First-principles data

optB88-vdW//rev-vdW-DF2 predicts that the reaction Al(EtCp)Cl2* → Al(EtCp)Cl* + Cl* on Al/Co-terminated CoAl(110) (remark: this method puts whole depositions too far uphill) has a reaction energy with each species adsorbed separately of -0.08 eV. rev-vdW-DF2 predicts that the reaction AlI2* → AlI* + I* on Al-terminated θ-CuAl2(001) (remark: this method puts whole depositions too far uphill) has a reaction energy with each species adsorbed separately of 0.15 eV. optB88-vdW//rev-vdW-DF2 predicts that the reaction RuCl* + H* → Ru* + HCl* on Ru/Si-terminated CsCl-type RuSi(110) (remark: this method puts whole depositions too far uphill) has a reaction energy with each species adsorbed separately of 1.55 eV. HSE06-D3(BJ)//r2SCAN+rVV10 predicts that the reaction C-H* + RuO4 → C-(RuO4·H)* at a full inhibitor layer of 1,3-dimethylimidazol-2-ylidene (bound by IMe + H* → C5H9N2*; 0.7 per nm²) on methylated amorphous SiO2 (a model of SiOCH), with 2.8 Si-CH3 and 1.4 OH per nm² (1.45 nm² cell) (remark: not checked against measurements; one patch of a glass that a learned potential made; the slab may have a lower form) has a ΔE_rxn (separated reactants → adsorbed products) of -1.73 eV. optB88-vdW//r2SCAN+rVV10 gives the reaction MoCl5 → MoCl4* + Cl* at a full inhibitor layer of bis(dimethylamino)dimethylsilane (bound by SiMe2(NMe2)2 → SiC4H12N* + C2H6N*; 1.3 per nm²) on clean W(110) (in-plane cell area 1.48 nm²) (remark: not checked against measurements; the inhibitors move aside, over an unknown barrier) a ΔE_rxn (separated reactants → adsorbed products) of -3.45 eV. rev-vdW-DF2 gives the Langmuir–Hinshelwood step cyclo[C(CH2CH2)CHCHCHCHCH](a) + O(a) → cyclo[C(CHCH2)CHCHCHCHCH](a) + OH(a) over Ru(10-15) (remark: not checked against measurements) a reaction energy with each species adsorbed separately of -0.35 eV. RPBE//rev-vdW-DF2 gives the reaction Mo((CH3)3CN)(N(CH3)2)* → Mo((CH3)3CN)* + N(CH3)2* on Mo(321) (remark: this method puts whole depositions too far uphill; a ligand is bound by another atom than usual) a reaction energy with each species adsorbed separately of -0.75 eV. RPBE//r2SCAN+rVV10 gives the etch step (*Si)2SiF2 + HF(g) + HF(g) → (*Si)SiF3 + *SiH + HF(g) (HF breaking the Si-Si back bond, with a second HF as the proton's relay; once the site has reacted with 1 HF) on Si(100)-(2×1), with one H on each dimer atom (1.18 nm² cell) (remark: not checked against measurements; other bonds change too) a ΔE_rxn (separated reactants → separated products) of -0.73 eV, a reaction energy with products still adsorbed, relative to the separated reactants of -0.74 eV and a desorption energy of the gaseous reaction product of 0.00 eV. RPBE//rev-vdW-DF2 predicts that the dissociation of Ir(cyclo[C(CHCH3)CHCHCHCH])(CHD)* into Ir(CHD)* and cyclo[C(CHCH3)CHCHCHCH]* on the Ir(111) surface (chd: 1,3-cyclohexadiene) (remark: this method puts whole depositions too far uphill) has a reaction energy with each species adsorbed separately of -1.16 eV. r2SCAN+rVV10//rev-vdW-DF2 predicts that the cleavage of surface-bound AlH into adsorbed Al and H atoms on the Al-terminated (110) facet of Al3Ti (remark: this method puts whole depositions too far uphill) has a reaction energy with each species adsorbed separately of 0.06 eV. r2SCAN+rVV10//rev-vdW-DF2 predicts that bond cleavage in TaNCl3* yielding TaNCl2* + Cl* on ε-TaN(10-11) terminated by N atoms (remark: this method puts whole depositions too far uphill) has a reaction energy with each species adsorbed separately of -0.79 eV. r2SCAN+rVV10//rev-vdW-DF2 predicts that the reaction Ti(Cp)* → Ti* + (Cp)* on Si/Ti-terminated C54-TiSi2(131) (axes a < b < c) (remark: this method puts whole depositions too far uphill) has a reaction energy with each species adsorbed separately of 0.88 eV. RPBE//r2SCAN+rVV10 predicts that the reaction AsH2* → AsH* + H* (decomposition of an adsorbed fragment; the group's H moves to a surface Ge atom that is three or more bonds from its site, and its As atom bonds to a surface Ge atom that is two bonds from its site) at the two atoms of one dimer (Ge-AsH2 and Ge-H) on Ge-terminated Si(001)-(2×1), clean apart from the reaction site, with Ge as the top atomic layer (in-plane supercell area 2.36 nm²) (remark: not checked against measurements) has a ΔE_r to the product at the lowest-energy site found of -0.18 eV. r2SCAN+rVV10//rev-vdW-DF2 predicts that the reaction Al(CH3CH(CH2)CH3)2(CH2CHCH2)* → Al(CH3CH(CH2)CH3)2* + CH2CHCH2* on Al/Rh-terminated RhAl(110) (remark: this method puts whole depositions too far uphill; a bond is so stretched that an adsorbate may be little more than its pieces) has a reaction energy with each species adsorbed separately of -0.52 eV. HSE06-D3(BJ)//r2SCAN+rVV10 gives the reaction N-H* + N-SiCl3* → (N)2SiCl2* + HCl (later ligand exchange; following N-H* + SiCl4 → N-SiCl3* + HCl; the grafted Si is bonded to one NH of the surface) on β-Si3N4(0001) terminated with 6.0 NH2 and 6.0 NH groups per nm² (in-plane supercell area 1.50 nm²) (remark: not checked against measurements) an energy change of reaction, final state = separated products of 1.19 eV, a reaction energy ΔE before by-product desorption, products adsorbed of 0.25 eV and an energy cost of desorbing the gaseous product from the surface of 0.95 eV. optB88-vdW//rev-vdW-DF2 predicts that the reaction CHCCCHCHC* → CCHCHC* + CHC* on Rh(211) (remark: not checked against measurements) has a reaction energy with each species adsorbed separately of -0.56 eV. RPBE//rev-vdW-DF2 gives the elementary step SiCl3* + * → SiCl2* + Cl* on NiSi2(111) with Si termination (remark: not checked against measurements) a reaction energy with each species adsorbed separately of 0.03 eV. r2SCAN+rVV10 gives the reaction Ru(EtCp)2 → C14H17Ru* + H* (by C-H scission; Ru(EtCp)2 = bis(ethylcyclopentadienyl)ruthenium) on clean Co(0001) (in-plane cell area 0.84 nm²) (remark: not checked against measurements) a ΔE_rxn (separated reactants → adsorbed products) of -1.51 eV. HSE06-D3(BJ)//r2SCAN+rVV10 gives the reaction Ru(tmm)(CO)3 → Ru(tmm)(CO)2* + CO (Ru(tmm)(CO)3 = tricarbonyl(trimethylenemethane)ruthenium) at a full inhibitor layer of 3-hexyne (bound by hexyne + H* → C6H11*; 2.7 per nm²), less one molecule per cell, on amorphous MoO3, OH coverage 4.1 nm⁻² (native MoOx model) (in-plane cell area 1.46 nm²) (remark: not checked against measurements; one patch of a glass that a learned potential made) a ΔE_rxn (separated reactants → adsorbed products) of 1.09 eV and a ΔE_rxn (separated reactants → separated products) of 0.99 eV. RPBE//r2SCAN+rVV10 predicts that the reaction H2 → H* + H* on bare CoSi2(111), ending in a Si-Co-Si trilayer (1.10 nm² cell) (remark: not checked against measurements) has a ΔE_rxn (separated reactants → adsorbed products) of -0.38 eV. optB88-vdW//rev-vdW-DF2 predicts that the dissociation of adsorbed Nb(CH2)(CH3)2Cl2 into adsorbed Nb(CH3)2Cl2 and CH2 on the Si-terminated NbSi2(10-12) surface (remark: this method puts whole depositions too far uphill; a bond is so stretched that an adsorbate may be little more than its pieces; the surface itself rearranges) has a reaction energy with each species adsorbed separately of -0.71 eV. RPBE//rev-vdW-DF2 predicts that the elementary step SiH2Br2* + * → SiHBr2* + H* on tetragonal MoSi2(112) with Si termination (remark: not checked against measurements) has a reaction energy with each species adsorbed separately of -1.17 eV. r2SCAN+rVV10//rev-vdW-DF2 predicts that the reaction RuCl2(CO)3* + H* → RuCl(CO)3* + HCl* on Al-terminated RuAl(100) (remark: this method puts whole depositions too far uphill) has a reaction energy with each species adsorbed separately of 1.03 eV. r2SCAN+rVV10 gives the reaction Si-O + HF → Si-F + H-O of one molecule with one Si-O bond in Si30B8O72 model of borosilicate glass with four B for every 15 Si (representative scissile bond of 1.63 Å, attacked Si center 4-fold coordinated by O, departing O 2-fold by Si with a bond angle of 126°) (remark: this method missed its lab check on reaction energies; the glass is a bond-switching model) a reaction energy relative to the gas-phase molecule and the pristine glass (negative = exothermic) of 0.21 eV. HSE06-D3(BJ)//r2SCAN+rVV10 predicts that the reaction [C6H5N]H* + Hf(OtBu)4 → [C6H5N]Hf(OtBu)3* + tBuOH (Hf(OtBu)4 = tetrakis(tert-butoxo)hafnium) at a full inhibitor layer of aniline (bound by aniline + OH* → C6H6N* + H2O; 4.2 per nm²) on a-HfO2 with an OH site density of 6.7 sites/nm² (in-plane cell area 1.19 nm²) (remark: not checked against measurements; one patch of a glass that a learned potential made) has a ΔE_rxn (separated reactants → separated products) of 2.30 eV. rev-vdW-DF2//r2SCAN+rVV10 predicts that the etch step *PtCl3 + *Cl → PtCl4(g) (the Pt is an adatom, and takes Cl from the terrace) on Pt(111) with 0.9 Cl per nm² on its terrace (1.07 nm² cell) (remark: not checked against measurements; its electronic state is in doubt; the open-shell product is less sure) has a reaction energy with the separated products as the final state of 4.20 eV, a desorption energy of the gaseous reaction product of 4.17 eV and a desorption energy of the gaseous product from its lowest adsorbed form found of 4.24 eV. HSE06-D3(BJ)//r2SCAN+rVV10 gives the reaction MoCl5 → MoCl4* + Cl* at a full inhibitor layer of CF3C2H4SH (bound by CF3C2H4SH + OH* → C3H4SF3* + H2O; 2.7 per nm²), less one molecule per cell, on a-Al2O3 with an OH site density of 7.2 sites/nm² (in-plane cell area 1.11 nm²) (remark: not checked against measurements; a product has no bond to the surface, and might desorb; one patch of a glass that a learned potential made; other bonds change too; the slab has a lower form) a ΔE_rxn (separated reactants → adsorbed products) of -2.59 eV. optB88-vdW//rev-vdW-DF2 gives the elementary step CH3CH2CHC* + * → CH3CHCHC* + H* on tetragonal WSi2(112) with Si termination (remark: not checked against measurements) a reaction energy with each species adsorbed separately of -0.64 eV. optB88-vdW//rev-vdW-DF2 gives the reaction CH3N* → CH3* + N* on Ni-terminated δ-Ni2Si(100) (axes b < a < c) (remark: not checked against measurements) a reaction energy with each species adsorbed separately of 0.44 eV. r2SCAN+rVV10//rev-vdW-DF2 gives the elementary step SiCl2OH* + * → SiClOH* + Cl* on Mo3Si(110) with Si termination (remark: not checked against measurements) a reaction energy with each species adsorbed separately of 0.12 eV. rev-vdW-DF2 predicts that the dissociation of CH3NH* into CH3N* and H* on the Si-terminated TiSi(210) surface (lattice parameters b < c < a) (remark: not checked against measurements) has a reaction energy with each species adsorbed separately of -0.51 eV. optB88-vdW//r2SCAN+rVV10 predicts that the reaction O-H* + Ru(tmm)(CO)3 → O-Ru(CO)3(tmm·H)* (Ru(tmm)(CO)3 = tricarbonyl(trimethylenemethane)ruthenium) on 4H-SiC(0001), with one OH on each top Si atom (0.98 nm² cell) (remark: not checked against measurements; on the hexagonally stacked one of this polytype's two terraces) has a reaction energy to the adsorbed products relative to the separated reactants (annealed surface) of 0.48 eV.